Simulation summary

Crystal, Space group, Functional, Bulk modulus [GPa]
rubidium potassium niobium oxide (RbK2Nb3O9), "P3m1, trigonal", SevenNet-0+D3(BJ) (machine-learned potential), 119